Simulation summary

At the r²SCAN level, B2 NiAl (Pm-3m) (at 5 GPa) shows a density of states within about 0.2 eV of the Fermi level of 0.390 states/eV per atom and a mean Fermi velocity of 7.661 10⁵ m/s. At the LDA level, HfAu2Ga (Fm-3m) shows a density of states within about 0.2 eV of the Fermi level of 0.340 states/eV per atom and a mean Fermi velocity of 7.976 10⁵ m/s. At the r²SCAN level, AlB2-type HfB2 ([1-100]–[11-20] shear strain: +4.5%) shows a density of states within about 0.2 eV of the Fermi level of 0.093 states/eV per atom, a Drude plasma energy (mean over directions) of 4.729 eV, a resistivity times mean free path, ρλ (mean over directions) of 22.33 10⁻¹⁶ Ω m², an energy relative to the unstrained cell of 17.28 meV/atom and a shear stress of 12.50 GPa. According to LDA, PdAl (P213) has a density of states within about 0.2 eV of the Fermi level of 0.267 states/eV per atom. According to LDA, CdHf2 (I4/mmm) (cell parameters taken from Hf2Cu) has a density of states within about 0.2 eV of the Fermi level of 0.756 states/eV per atom and a mean Fermi velocity of 4.177 10⁵ m/s. At the r²SCAN level, TaVCO (P-6m2) (cell parameters taken from VTaCN) shows a density of states within about 0.2 eV of the Fermi level of 0.506 states/eV per atom, a mean Fermi velocity of 3.932 10⁵ m/s, a spin polarisation near the Fermi level of 11.60 % and a largest spin moment on one atom of 0.802 μB. At the LDA (VWN) level, AlRhRuNb (P4mm) shows a density of states within about 0.2 eV of the Fermi level of 0.658 states/eV per atom and a mean Fermi velocity of 4.045 10⁵ m/s. At the PBE level, Nb2ZrHfN4 (Cmmm) shows a density of states within about 0.2 eV of the Fermi level of 0.429 states/eV per atom. At the revPBE level, Ga2Y (P6/mmm) shows a density of states within about 0.2 eV of the Fermi level of 0.395 states/eV per atom and a mean Fermi velocity of 6.541 10⁵ m/s. At the PBEsol level, HfSiTe (P4/nmm) shows a density of states within about 0.2 eV of the Fermi level of 0.201 states/eV per atom. According to PBE, TaSb2 (I4/mcm) has a density of states within about 0.2 eV of the Fermi level of 0.594 states/eV per atom. According to PBE, hcp Hf has a density of states within about 0.2 eV of the Fermi level of 0.782 states/eV per atom and a mean Fermi velocity of 4.058 10⁵ m/s. According to PW91, L12 TiZn3 (Pm-3m) has a density of states within about 0.2 eV of the Fermi level of 0.793 states/eV per atom and a mean Fermi velocity of 3.560 10⁵ m/s. According to PBEsol, Li2PdH2 (I4/mmm) has a density of states within about 0.2 eV of the Fermi level of 0.093 states/eV per atom, a Drude plasma energy (mean over directions) of 3.386 eV, a Drude plasma energy (in the basal plane) of 4.077 eV, a Drude plasma energy (along c) of 1.079 eV, a resistivity times mean free path, ρλ (mean over directions) of 33.44 10⁻¹⁶ Ω m² and a resistivity times mean free path, ρλ (in the basal plane) of 23.07 10⁻¹⁶ Ω m². According to PBE, Ga2La (P6/mmm) (cell parameters taken from YGa2) has a density of states within about 0.2 eV of the Fermi level of 0.625 states/eV per atom and a mean Fermi velocity of 4.196 10⁵ m/s. According to LDA, B2 AlRu has a density of states within about 0.2 eV of the Fermi level of 0.755 states/eV per atom, a mean Fermi velocity of 5.793 10⁵ m/s, a Drude plasma energy (mean over directions) of 7.975 eV and a resistivity times mean free path, ρλ (mean over directions) of 5.482 10⁻¹⁶ Ω m². At the PBE level, Al2TaTi (I4/mmm) shows a density of states within about 0.2 eV of the Fermi level of 0.629 states/eV per atom and a mean Fermi velocity of 4.206 10⁵ m/s. According to PBEsol, Au5Sn (F-43m) has a density of states within about 0.2 eV of the Fermi level of 0.572 states/eV per atom. At the r²SCAN level, L10 AuCu (P4/mmm) (at 12 GPa) shows a density of states within about 0.2 eV of the Fermi level of 0.283 states/eV per atom and a mean Fermi velocity of 11.68 10⁵ m/s. At the TPSS level, fcc Cu (P = 3 GPa) shows a density of states within about 0.2 eV of the Fermi level of 0.290 states/eV per atom and a mean Fermi velocity of 11.12 10⁵ m/s. According to PBE, CsCl-type RuZr (under biaxial strain of +3% in the (001) plane) has a density of states within about 0.2 eV of the Fermi level of 0.343 states/eV per atom, a Drude plasma energy (mean over directions) of 4.427 eV, a Drude plasma energy (in the basal plane) of 4.376 eV, a Drude plasma energy (along c) of 4.526 eV, a resistivity times mean free path, ρλ (mean over directions) of 17.61 10⁻¹⁶ Ω m² and a resistivity times mean free path, ρλ (in the basal plane) of 17.43 10⁻¹⁶ Ω m². According to AM05, GaInAsSb (P4mm) has a density of states within about 0.2 eV of the Fermi level of 0.370 states/eV per atom and a mean Fermi velocity of 8.016 10⁵ m/s. At the LDA (VWN) level, CoV3 (Pm-3n) (remark: doubtful) shows a density of states within about 0.2 eV of the Fermi level of 0.784 states/eV per atom. According to PBEsol, Ga3Pt2 (P-3m1) (under biaxial strain of -0.75% in the (0001) plane) has a density of states within about 0.2 eV of the Fermi level of 0.227 states/eV per atom, a Drude plasma energy (mean over directions) of 5.125 eV, a Drude plasma energy (in the basal plane) of 5.674 eV, a Drude plasma energy (along c) of 3.793 eV, a resistivity times mean free path, ρλ (mean over directions) of 17.25 10⁻¹⁶ Ω m² and a resistivity times mean free path, ρλ (in the basal plane) of 14.51 10⁻¹⁶ Ω m².